With DFT (LDA), we obtain for tetragonal CaMnSO2 (space group P4/mmm, tetragonal) an E_f of -1.91 eV per atom.
With SevenNet-0+D3(BJ) (machine-learned potential), we obtain for orthorhombic LiScBr4 (space group Cmmm, orthorhombic) an E_f of -1.89 eV per atom.
With DFT-PBE, we obtain for monoclinic YGa2Al2N5 (space group Cm, monoclinic) an E_f of -0.71 eV per atom.
Calculations on Hf3NbO8 (space group P2/m) with DFT-PBE (remark: doubtful) yield an E_f of -3.16 eV per atom.
Calculations on SiGe (space group P3m1) with DFT-r2SCAN (remark: doubtful: it includes the strain energy of another functional's geometry) yield an E_f of 0.03 eV per atom.
Calculations on rhombohedral PbHg3Se2Te2 (space group R3m, rhombohedral) with PET-OMat-S (machine-learned potential) yield an E_f of -0.11 eV per atom.
Calculations on Pb2Cd2SnTe5 (space group R3m) with PET-OMat-S (machine-learned potential) yield an E_f of -0.33 eV per atom.
With DFT-PBE, we obtain for SmCoNi3C (space group P6/mmm) an E_f of -0.14 eV per atom.
Calculations on rhombohedral Zr3CN (space group R3c, rhombohedral) with DFT-r2SCAN (remark: doubtful: it includes the strain energy of another functional's geometry) yield an E_f of -1.20 eV per atom.
With PET-OMAD-S+D3(BJ) (machine-learned potential), we obtain for trigonal NaPSeTe (space group P3m1, trigonal) an E_f of 0.00 eV per atom.
Calculations on cubic La2PtTiS6 (space group Fm-3m, cubic) with DFT-r2SCAN yield an E_f of -1.46 eV per atom.
Calculations on tetragonal Pt2CuIn (space group P4/mmm, tetragonal) with DFT-PBE yield an E_f of -0.31 eV per atom.
Calculations on rhombohedral Rh3Pb2S2 (space group R-3m, rhombohedral) with DFT (LDA) yield an E_f of -0.47 eV per atom.
Calculations on orthorhombic LiSr2InSb2 (space group Pmn21, orthorhombic) with DFT-PBEsol (remark: doubtful: it includes the strain energy of another functional's geometry) yield an E_f of -0.73 eV per atom.
With DFT (LDA), we obtain for rhombohedral ordered Ga1.5Al0.5O3 (space group R32, rhombohedral) (R32 configuration, 50% heteroatomic pairs) (remark: doubtful: it includes the strain energy of another functional's geometry) an E_f of -2.52 eV per atom.
With DFT-r2SCAN, we obtain for spinel Y2ZnSe4 (remark: doubtful: it includes the strain energy of another functional's geometry) an E_f of -1.78 eV per atom.
With DFT-PBE, we obtain for rhombohedral ordered Al0.4Ga0.6As (space group R3m, rhombohedral) an E_f of -0.40 eV per atom.
With PBE+D3, we obtain for tetragonal Cs2CuBiF6 (space group P4/mmm, tetragonal) (remark: doubtful: it includes the strain energy of another functional's geometry) an E_f of -2.27 eV per atom.
Calculations on Ta5NbN6 (space group Cm) with DFT-PBE yield an E_f of -1.18 eV per atom.
Calculations on tetragonal RbScNiN2 (space group P-4m2, tetragonal) with DFT-PBEsol (remark: doubtful: it includes the strain energy of another functional's geometry) yield an E_f of -0.55 eV per atom.
Calculations on cubic LuIn3 (space group Pm-3m, cubic) with DFT-PBEsol yield an E_f of -0.38 eV per atom.
With DFT-PBEsol, we obtain for rhombohedral Ge7C (space group R3, rhombohedral) (remark: doubtful: it includes the strain energy of another functional's geometry) an E_f of 0.35 eV per atom.
With DFT-PBEsol, we obtain for Hf2W2NbN5 (space group Cm) an E_f of -1.09 eV per atom.
Calculations on cubic MoGe3 (space group Pm-3n, cubic) with PET-OMat-S (machine-learned potential) yield an E_f of 0.25 eV per atom.
With PET-OMat-S (machine-learned potential), we obtain for monoclinic Hg2ZnSe3 (space group C2, monoclinic) an E_f of -0.30 eV per atom.
Calculations on rhombohedral YSc2InN4 (space group R3m, rhombohedral) with DFT-PBEsol (remark: doubtful: it includes the strain energy of another functional's geometry) yield an E_f of -1.43 eV per atom.
Calculations on rhombohedral ordered InSe0.5S0.5 (space group R3m, rhombohedral) with SevenNet-l3i5+D3(BJ) (machine-learned potential) yield an E_f of -0.54 eV per atom.
With SCAN, we obtain for monoclinic HfPtS4 (space group P2/m, monoclinic) (remark: doubtful: it includes the strain energy of another functional's geometry) an E_f of -1.08 eV per atom.
Calculations on tetragonal CsHgIBr2 (space group P4/mmm, tetragonal) with PET-OMAD-S (machine-learned potential) yield an E_f of -1.05 eV per atom.
Calculations on orthorhombic LiAlO2 (space group Cmmm, orthorhombic) with SevenNet-l3i5 (machine-learned potential) yield an E_f of -2.68 eV per atom. Experimentally, LiAlO2 (phase not stated) has a formation enthalpy of -3.0823 eV/atom (298 K).
Calculations on cubic AuNi3 (space group Pm-3m, cubic) with WC yield an E_f of 0.10 eV per atom.
With vdW-DF-cx, we obtain for rhombohedral ordered Mg0.5Hg0.5Se (space group R-3m, rhombohedral) an E_f of -0.76 eV per atom.